{"formula": "TiNbNi2", "sg": "Pm", "case": "no spin", "xc": "r²SCAN", "crystal density [g/cm³]": 7.89, "Fermi-level density of states [per eV per atom]": 0.939}